In the lab, bulk TiN (rock-salt (B1), Fm-3m) shows a band gap of 0 eV (a metal, no gap). LDA gives the (001) surface of rock-salt TiN in Fm-3m (18.8 Å film) a calculated energy band gap of 0.0 eV.
GGA-PBEsol predicts that a nanosheet of BiSb$_{3}$S$_{3}$Te$_{3}$ (remark: doubtful) has an EA of 4.6 eV.
r²SCAN predicts that WMoSTe$_{3}$ in C2/m, No. 12 (remark: doubtful) has an effective mass of electrons of 0.61 m0.
GGA-PBE gives an InAlO$_{3}$(11$\bar{2}$0) slab in R3c, No. 161 (7.8 Å film) an ionization potential of 6.5 eV.
r²SCAN gives Cs$_{6}$OBrCl$_{3}$ in R$\bar{3}$c, No. 167 a mixing energy relative to Cs$_{6}$OCl$_{4}$ and Cs$_{6}$OBr$_{4}$ in the R$\bar{3}$c structure of 5.449 meV/atom.
GGA-PBE predicts that a Ni$_{2}$GaBi(100) slab in Pmn2$_{1}$, No. 31 (4.0 Å film) (remark: doubtful: the k-mesh, or the interpolation on it, may be too coarse) has a N(E) within ~0.2 eV of E$_{F}$ of 0.766 states/eV per atom.
When bulk MgF2 (P42/mnm) is measured, the optical gap is 11.8 eV (single crystal, approximate one-photon absorption edge). HSE06@PBE predicts that a rutile magnesium difluoride(100) slab in P4$_{2}$/mnm, No. 136 (4.7 Å film) has a calculated energy band gap of 8.6 eV.
PET-OMat-S (machine-learned potential) gives Zr$_{6}$CN$_{5}$ in P$\bar{3}$m1, No. 164 a ΔE$_{f}$ of -1.7 eV atom⁻¹.